First-principles data

Calculations on Ta2TiN3 [Amm2] with PBEsol yield a softest optical mode frequency at q = 0 (negative if unstable) of 130.7 cm⁻¹, an electron-phonon coupling constant λ of 0.311 and an average distance an electron travels between collisions at 300 K of 5.348 nm.

Calculations on CrB3 [R-3m] (constrained to the ReB3 lattice) with SG4 yield a calculated E_gap of 0.0 eV.

Calculations on CuInTe2 [I-42d] ((110) in-plane biaxial strain of -1.5%) with HSE06 yield a calculated E_gap of 1.0 eV. As measured, unstrained CuInTe2 (chalcopyrite, I-42d) has a band gap of 0.95 eV (298 K).

With PBEsol, we obtain for Sc2AgC [R-3m] an elastic Debye temperature θD of 363.9 K.